Compound	Symmetry	System	Functional	Remark	net spin moment [Bohr magnetons per atom]	expt.
NiAl	Pm-3m	at the lattice parameters of PdAl	PBEsol	-	0.0	-
CaNi2F8	I422	-	PBE+U	-	0.2	-
CuMnS2	R-3m	-	LAK	not the ground state	1.0	-
MgMn4S6	R-3	-3.6% isotropic strain within the (0001) plane	WC	-	0.0	-
Co2PCl	P3m1	-	PBEsol	-	0.5	-
LiMnRhO4	Imma	uniaxial strain ε = +1% along [100]	PBEsol	-	0.4	-
V3S4Se2	P-3m1	at the lattice parameters of Sn3S4Se2	LDA	-	0.4	-
Mo3CrN4	C2/m	under 10 GPa pressure	r2SCAN	-	0.0	-
CoPd2Ni	Cm	-	TPSS	-	0.8	-
half-Heusler IrMnSb	-	uniaxial strain ε = +2.4% along [001]	TPSS	-	1.0	unstrained IrMnSb (C1_b half-Heusler, F-43m): saturation moment per atom = 1.27 μB
Mn3SnAs4O16	Pm	-	PBE+U	-	0.5	-
Eu4CaO5	I4/m	-	PBE+U	-	2.8	-
NaNdS2	R-3m	+0.5% biaxial strain in the (0001) plane	r2SCAN0+D4	-	0.8	-
inverse Heusler Mn2CoSi	-	-	WC	-	0.8	-
MgMnSb2	P4/nmm	-	AM05	-	0.0	-
YBaCuFeO5	P4mm	-	revPBE	-	0.5	-
B2 MnZn	Pm-3m	-3.6% biaxial strain parallel to (001), zero out-of-plane strain	PBE	-	0.0	-
ErNbO4	Cmmm	-	PBE0	-	0.5	-
LiVMo2O8	C2/c	-	r2SCAN	-	0.2	-
NaV3S2O14	R32	-	r2SCAN	-	0.0	-
V3C2F	P-4m2	-1.2% isotropic strain within the (001) plane	PBE	-	0.3	-
FeNbS4	P-6m2	-	PBEsol	-	0.3	-
VNbO4	Cmmm	+3% isotropic strain within the (010) plane	PBEsol	-	0.3	-
ordered Rb1.5Na0.5NiF4	P-3m1	-	PBE+U	-	0.3	-